PBEsol gives Sn3WO8 [Immm] a mean interatomic distance between tungsten and its 6 nearest neighbouring atoms of 1.988 Å.